With r2SCAN linear response, we obtain for HTT La2CuO4 a magnon bandwidth from linear-response theory of 520 meV, a paramagnetic Curie temperature θp from linear-response theory of -219 K and a spin-wave velocity vsw from linear-response theory of 170.6 km s⁻¹.
With r2SCAN linear response, we obtain for SrLuCuCoO5 [P4mm, tetragonal] a magnon bandwidth from linear-response theory of 562 meV, a paramagnetic Curie temperature θp from linear-response theory of -1076 K and a spin-wave velocity vsw from linear-response theory of 72.1 km s⁻¹.
With r2SCAN linear response, we obtain for K2CoFe2O6 [C222, orthorhombic] a magnon bandwidth from linear-response theory of 260 meV, a paramagnetic Curie temperature θp from linear-response theory of -1884 K and a spin-wave velocity vsw from linear-response theory of 82.9 km s⁻¹.
Calculations on Y2CuO4 [I4/mmm] with r2SCAN linear response yield a magnon bandwidth from linear-response theory of 581 meV, a paramagnetic Curie temperature θp from linear-response theory of -210 K, a spin-wave velocity vsw from linear-response theory of 186.1 km s⁻¹ and a linear-response MFA antiferromagnetic transition temperature T_N of 515 K.
With r2SCAN linear response, we obtain for Cr3VS4 [P-1, triclinic] a magnon bandwidth from linear-response theory of 174 meV, a paramagnetic Curie temperature θp from linear-response theory of -220 K and a spin-wave velocity vsw from linear-response theory of 31.8 km s⁻¹.
Calculations on Ca2CuO3 [Immm, orthorhombic] with r2SCAN linear response yield a magnon bandwidth from linear-response theory of 486 meV, a paramagnetic Curie temperature θp from linear-response theory of -376 K and a spin-wave velocity vsw from linear-response theory of 276.3 km s⁻¹.
Calculations on KFeS2 [I-42d] with r2SCAN linear response yield a magnon bandwidth from linear-response theory of 192 meV, a paramagnetic Curie temperature θp from linear-response theory of -1474 K and a spin-wave velocity vsw from linear-response theory of 69.6 km s⁻¹.
With r2SCAN linear response, we obtain for K3Co2F7 [I4/mmm, tetragonal] a magnon bandwidth from linear-response theory of 42 meV, a paramagnetic Curie temperature θp from linear-response theory of -234 K and a spin-wave velocity vsw from linear-response theory of 16.8 km s⁻¹.
With r2SCAN linear response, we obtain for VO [C2/m] a magnon bandwidth from linear-response theory of 370 meV, a paramagnetic Curie temperature θp from linear-response theory of -1749 K, a spin-wave velocity vsw from linear-response theory of 106.8 km s⁻¹ and a linear-response MFA antiferromagnetic transition temperature T_N of 1378 K.
Calculations on Mn2SnS4 [Cmmm, orthorhombic] with r2SCAN linear response yield a magnon bandwidth from linear-response theory of 29 meV.
Calculations on BaFe4O7 [P312, trigonal] with r2SCAN linear response yield a magnon bandwidth from linear-response theory of 179 meV, a paramagnetic Curie temperature θp from linear-response theory of -1270 K and a spin-wave velocity vsw from linear-response theory of 41.9 km s⁻¹.
With r2SCAN linear response, we obtain for CaVHO2 [P4/mmm, tetragonal] a magnon bandwidth from linear-response theory of 261 meV, a paramagnetic Curie temperature θp from linear-response theory of -765 K, a spin-wave velocity vsw from linear-response theory of 101.7 km s⁻¹ and a linear-response MFA antiferromagnetic transition temperature T_N of 818 K.